[r²SCAN] Ga3RuLa [I4mm]: DOS near EF (about ±0.2 eV) = 0.554 states/eV per atom
[HSEsol] AlGa6Mg [P4/mmm], at p = 2.5 GPa: V/N = 17 Å3/atom
[GGA-PBEsol] Hg2MgSTe2 [I-4m2], -0.5% biaxial strain in the (110) plane: elastic strain energy = 0.189 meV per atom, average of the two in-plane principal stresses (tension taken as positive) = -0.188 GPa
[revTPSS] Ge3Si6C5 [R3m], at 3 GPa: DOS near EF (about ±0.4 eV) = 0.248 states/eV per atom
[DFT-LDA] HgAg2SiSe3Te [Cm], +1.5% (010) biaxial strain: calculated Eg = 0.0 eV
[GGA-PBEsol] FeB-type hafnium monosilicide [Pnma]: DOS near EF (about ±0.2 eV) = 0.227 states/eV per atom, arithmetic mean of the Voigt and Reuss shear moduli = 101.7 GPa, isotropic Young's modulus in the Voigt–Reuss–Hill (VRH) scheme = 252.4 GPa, isotropic Poisson ratio (VRH) = 0.241, polycrystalline longitudinal sound velocity = 5.398 km/s, transverse elastic wave velocity in the polycrystal = 3.155 km/s
[SevenNet-l3i5 (machine-learned potential)] ErIrSi3 [I4mm], +1.6% uniaxial strain along [001]: elastic strain energy = 1.157 meV per atom, uniaxial stress (tension positive) = 1.350 GPa
[HSE] ordered Cd0.2Mg0.2Zn0.6O [P1]: a-axis length = 4.689 Å, b = 5.715 Å, unit-cell edge length c = 5.720 Å, density ρ = 5.376 g/cm³, average nearest-neighbor distance = 1.998 Å, shortest center-to-vertex distance in the O coordination polyhedron = 1.963 Å
[HSE06+D3(BJ)] C20H8S2 [P21/c] (remark: doubtful: the result may have an error that comes from the set-up or the analysis): CBM effective mass = 7.60 m_0
[PET-MAD-S 1.6 (machine-learned potential)] BiNaKFr [P-3m1]: formation energy per atom = -0.5 eV per atom
[GGA-PBEsol] Nb3MnSi2Sn2 [P-6m2], with the lattice vectors of Nb3TiSi2Sn2: magnetic moment per atom = 0.2 μ_B/atom
[HSE12s] ordered RbPbP0.5As0.5 [P3m1]: calculated smallest direct gap = 0.886 eV
[GGA-PBEsol] B3 beryllium sulfide: V/N = 14 Å3/atom
[CHGNet 0.3.0 (machine-learned potential)] Sc2NiInO6 [R3]: arithmetic mean of the Voigt and Reuss shear moduli = 46.58 GPa, isotropic Young's modulus in the Voigt–Reuss–Hill (VRH) scheme = 121.0 GPa, C11 = 176.1 GPa, C12 = 82.52 GPa, C13 = 64.59 GPa, C33 = 138.3 GPa
[r²SCAN] Lu3O4Br [P4/mmm] (remark: doubtful: the cell is unstable against strain in DFT): C44 = 3.06 GPa, isotropic Poisson ratio (VRH) = 0.324
[GGA-PBEsol] Zn3NiBa2Si2 [P3m1]: formation energy per atom = -0.3 eV per atom